Simulation summary

| Crystal | Symmetry | Theory | Calculated energy difference ΔEg between the smallest direct and fundamental band gaps in TASK [eV] |
|---|---|---|---|
| InSnI3 | R3c, No. 161 | TASK | 0.00 |